Simulation summary

BaCaHfZrO6 [F-43m] | r2SCAN meta-GGA | theoretical band gap: 4.01 eV
Fe4Ca2KAs4F2 [I4/mmm] | r2SCAN meta-GGA | B0: 52 GPa
AlSnO4B [Pnma] | r2SCAN meta-GGA | theoretical slope of the minimum direct gap vs. ln(V/V0): 9.02 eV | modulus of hydrostatic compression: 94.9 GPa
ThBr3Cl [C2/m] | r2SCAN+rVV10 | ΔE_hull: 46 meV/atom | atomization energy per atom: 4.51 eV per atom | ρ_calc: 5.31 g/cm3 | ΔHf (incl. SOC): -2.081 eV per atom
NbS [P-6m2] | r2SCAN meta-GGA | B0: 189 GPa
Lu5Ge3O [P6_3/mcm] | r2SCAN meta-GGA | ⟨ε2^inter⟩ (800–2500 nm): 21
PtRb2F6 [P-3m1] | HSE06 hybrid DFT | theoretical band gap: 4.93 eV
AlGd3O [Pm-3m] | r2SCAN meta-GGA | logarithmic volume derivative of the magnetic moment: 0.08 | modulus of hydrostatic compression: 84.3 GPa
Ni13Er4C4 [Cmmm] | r2SCAN meta-GGA | number of 5d electrons per erbium atom in filled states: 2.2 | occupied Er 5d band center relative to the Fermi level: -2.95 eV | number of 3d electrons per nickel atom in filled states: 8.8 | occupied Ni 3d band center relative to the Fermi level: -2.19 eV | number of 2p electrons per carbon atom in filled states: 3.5 | occupied C 2p band center relative to the Fermi level: -5.68 eV
Zn9Mg2Ca [R-3m] | r2SCAN meta-GGA | 3d-projected local density of states at the Fermi level per eV per calcium atom: 0.46 | 3d-projected local density of states at the Fermi level per eV per zinc atom: 0.007
Ni5HfSb [P4/mmm] | r2SCAN meta-GGA | unscreened intraband plasma energy: 2.35 eV | minimum Drude plasma frequency over polarization directions: 2.11 eV | lowest volume plasmon energy Ep: 16.09 eV | −ε1/ε2 at 633 nm: 0.22 | solar absorptivity of the opaque material: 38 % | visible transmittance T_vis at a film thickness of 10 nm: 15 %
GaAg [Pmmn] | r2SCAN meta-GGA | reflectance at a wavelength of 450 nm: 75 % | reflectance at a wavelength of 550 nm: 74 % | reflectance at a wavelength of 633 nm: 77 % | reflectance at a wavelength of 650 nm: 78 %
Sc5La3O12 [Ia-3d] | r2SCAN + spin-orbit coupling | r2SCAN-calculated gap including spin-orbit effects: 4.17 eV
AlPd2La2 [P4/mbm] | r2SCAN meta-GGA | absorptive part of the interband relative permittivity at 3 eV: 10 | absorptive part of the interband relative permittivity at 5 eV: 6.9
Au4Ag3Pd2 [C2/m] | r2SCAN meta-GGA | ρ × λ (worst axis): 12.6 ×10⁻¹⁶ Ω m²
CrLiF4 [P2_1/c] | r2SCAN+U | average net Bader charge per Li atom: 0.92 e | average net Bader charge per Cr atom: 2.08 e | average net Bader charge per F atom: -0.75 e